Computed values

## excess oxygen atom in a-Ti47N33O20, in one cell, highest saddle point of the easiest endless diffusion path, with Ti neighbours at 1.93, 2.00, 2.08 and 2.15 Å, ZPE neglected
r²SCAN results
remark: not checked against measurements; the glass itself settled at a site, which makes this unsure; a most stable site has a host atom moved to another place, and a lower one may have been missed; an unconverged hop may be higher; exchange with the host's own atoms wasn't searched, and may be easier; for H in metallic glasses such barriers are mostly above the measured ones; a learned potential made the glass
diffusion barrier: 3.19 eV

## excess fluorine atom in a-Ru72B28, averaged over supercells, no ZPE correction
PBEsol on rescaled r2SCAN geometries results
remark: not checked against measurements; a most stable site has a host atom moved to another place, and a lower one may have been missed; a site's energy may be too low, if the glass itself settled; for H in metallic glasses such barriers are mostly above the measured ones; a learned potential made the glass
diffusion barrier: 2.02 eV

## an extra Cl atom in amorphous Ta75Si25, in one cell, at the highest saddle of the easiest endless path, with nearby atoms Ta 2.31, Si 2.52, Ta 2.54, Ta 2.68, Ta 2.71 Å away, without zero-point energy
r²SCAN results
remark: not checked against measurements; a most stable site has a host atom moved to another place, and a lower one may have been missed; for H in metallic glasses such barriers are mostly above the measured ones; a learned potential made the glass
diffusion barrier: 2.40 eV

## excess helium atom in a-WSi2, single configuration, highest saddle point along the easiest infinite (percolating) pathway, W/Si/Si neighbours at 2.05/2.21/2.36 Å, no zero-point correction
r²SCAN results
remark: not checked against measurements; a most stable site has a host atom moved to another place, and a lower one may have been missed; for H in metallic glasses such barriers are mostly above the measured ones; a learned potential made the glass
diffusion barrier: 2.65 eV

## excess carbon atom in a-Ti47N33O20, in one cell, at the highest saddle of the easiest endless path, with nearby atoms N 1.89, Ti 2.02, N 2.04, Ti 2.08, Ti 2.16, Ti 2.22, Ti 2.58 Å away, without zero-point energy
RPBE on rescaled r2SCAN geometries results
remark: not checked against measurements; a site's energy may be too low, if the glass itself settled; a most stable site has a host atom moved to another place, and a lower one may have been missed; an unconverged hop may be higher; for H in metallic glasses such barriers are mostly above the measured ones; a learned potential made the glass
diffusion barrier: 4.47 eV

## excess fluorine atom in a-Ta50Si20N30, in one cell, at the highest saddle of the easiest endless path, with nearby atoms Ta 2.02, Si 2.27, Ta 2.36, Ta 2.50 Å away, without zero-point energy
r²SCAN results
remark: not checked against measurements; the glass itself settled at a site, which makes this unsure; for H in metallic glasses such barriers are mostly above the measured ones; a learned potential made the glass
diffusion barrier: 2.96 eV

## an extra B atom in amorphous WSi2, mean over cells, without zero-point energy
PBEsol on rescaled r2SCAN geometries results
remark: not checked against measurements; a site's energy may be too low, if the glass itself settled; the glass itself settled at a site, which makes this unsure; a most stable site has a host atom moved to another place, and a lower one may have been missed; for H in metallic glasses such barriers are mostly above the measured ones; a learned potential made the glass
diffusion barrier: 1.88 eV